DFT results

r²SCAN+rVV10 run on Pt(100)/monolayer GaTe contact finished: unrelaxed work of separation = 1.564 J/m², spacing = 2.313 Å, work function of the contact = 5.820 eV, change of vacuum level on adding the sheet = -1.353 eV
r²SCAN+rVV10 run on Cu(100)/monolayer PtSe₂ contact finished: unrelaxed work of separation = 1.271 J/m², spacing = 2.232 Å, work function of the contact = 4.683 eV, change of vacuum level on adding the sheet = 0.220 eV
r²SCAN+rVV10 run on Al(110)/monolayer SnSe₂ contact (remark: the sheet didn't stay whole) finished: unrelaxed work of separation = 6.053 J/m², spacing = 1.304 Å, work function of the contact = 4.166 eV, change of vacuum level on adding the sheet = 1.554 eV
r²SCAN+rVV10 run on monolayer MoSi2N4 on Ag(110) finished: unrelaxed work of separation = 0.427 J/m², spacing = 2.884 Å, work function of the contact = 4.198 eV, change of vacuum level on adding the sheet = -0.635 eV
r²SCAN+rVV10 run on TiN(100)/monolayer TiS₃ contact finished: unrelaxed work of separation = 1.061 J/m², spacing = 2.82 Å, work function of the contact = 2.891 eV, change of vacuum level on adding the sheet = 1.964 eV
r²SCAN+rVV10 run on monolayer PtS2 on Pd(111) finished: unrelaxed work of separation = 1.725 J/m², spacing = 2.119 Å, work function of the contact = 5.386 eV, change of vacuum level on adding the sheet = 0.045 eV
r²SCAN+rVV10 run on VTe₂/monolayer ZrSe₃ contact finished: unrelaxed work of separation = 0.286 J/m², spacing = 3.628 Å, work function of the contact = 4.817 eV, change of vacuum level on adding the sheet = 0.110 eV
r²SCAN+rVV10 run on CoSi₂(111)/monolayer WSe₂ contact finished: unrelaxed work of separation = 0.378 J/m², spacing = 3.199 Å, work function of the contact = 5.282 eV, change of vacuum level on adding the sheet = -0.322 eV
r²SCAN+rVV10 run on Pb(110)/monolayer ZrSe₂ contact finished: unrelaxed work of separation = 0.520 J/m², spacing = 2.846 Å, work function of the contact = 3.781 eV, change of vacuum level on adding the sheet = 1.281 eV
r²SCAN+rVV10 run on 1T-TaS₂/monolayer HfSe₂ contact finished: unrelaxed work of separation = 0.272 J/m², spacing = 3.276 Å, work function of the contact = 5.185 eV
r²SCAN+rVV10 run on MoSi₂(110)/monolayer ZrS₂ contact finished: unrelaxed work of separation = 0.910 J/m², spacing = 2.674 Å, work function of the contact = 4.130 eV, change of vacuum level on adding the sheet = 1.101 eV
r²SCAN+rVV10 run on VTe₂/monolayer h-BN contact finished: unrelaxed work of separation = 0.265 J/m², spacing = 3.67 Å, work function of the contact = 4.848 eV, change of vacuum level on adding the sheet = -0.191 eV
r²SCAN+rVV10 run on Ag(100)/monolayer TiS₃ contact finished: unrelaxed work of separation = 0.785 J/m², spacing = 2.591 Å, work function of the contact = 4.294 eV, change of vacuum level on adding the sheet = 0.631 eV
r²SCAN+rVV10 run on monolayer MoS2 on Ru(10-10) finished: unrelaxed work of separation = 1.881 J/m², spacing = 2.183 Å, work function of the contact = 4.826 eV, change of vacuum level on adding the sheet = 0.155 eV
r²SCAN+rVV10 run on monolayer h-BN on Ag(100) finished: unrelaxed work of separation = 0.399 J/m², spacing = 3.243 Å, work function of the contact = 4.286 eV, change of vacuum level on adding the sheet = -0.785 eV
r²SCAN+rVV10 run on Co(101̄0)/monolayer GaSe contact finished: unrelaxed work of separation = 0.815 J/m², spacing = 2.264 Å, work function of the contact = 4.836 eV, change of vacuum level on adding the sheet = -0.731 eV
r²SCAN+rVV10 run on Sb(0001)/monolayer InSe contact finished: unrelaxed work of separation = 0.224 J/m², spacing = 3.376 Å, work function of the contact = 4.512 eV, change of vacuum level on adding the sheet = 0.044 eV
r²SCAN+rVV10 run on TaSe₂/monolayer MoS₂ contact finished: unrelaxed work of separation = 0.301 J/m², spacing = 3.372 Å, work function of the contact = 5.624 eV, change of vacuum level on adding the sheet = -0.066 eV
r²SCAN+rVV10 run on Al(100)/monolayer Bi₂Te₃ contact finished: unrelaxed work of separation = 0.471 J/m², spacing = 2.869 Å, work function of the contact = 4.378 eV, change of vacuum level on adding the sheet = 0.027 eV
r²SCAN+rVV10 run on monolayer WSSe (S side down) on Pt(110) finished: unrelaxed work of separation = 1.488 J/m², spacing = 2.183 Å, work function of the contact = 5.414 eV, change of vacuum level on adding the sheet = -1.247 eV
r²SCAN+rVV10 run on monolayer PtTe2 on TaN(110) (remark: the sheet didn't stay whole) finished: unrelaxed work of separation = 1.735 J/m², spacing = 2.604 Å, work function of the contact = 4.268 eV, change of vacuum level on adding the sheet = 0.306 eV
r²SCAN+rVV10 run on NiSi₂(110)/monolayer HfSe₂ contact finished: unrelaxed work of separation = 0.362 J/m², spacing = 3.208 Å, work function of the contact = 4.873 eV, change of vacuum level on adding the sheet = 0.167 eV
r²SCAN+rVV10 run on HfN(100)/monolayer phosphorene contact finished: unrelaxed work of separation = 1.746 J/m², spacing = 2.839 Å, work function of the contact = 2.278 eV, change of vacuum level on adding the sheet = 1.989 eV
r²SCAN+rVV10 run on Sb(0001)/monolayer h-BN contact finished: unrelaxed work of separation = 0.223 J/m², spacing = 3.631 Å, work function of the contact = 4.284 eV, change of vacuum level on adding the sheet = -0.238 eV